DFT results

trigonal CdZnSeTe (#156) / MACE-MPA-0 (machine-learned potential) / average volume per atom: 29.9 Å3/atom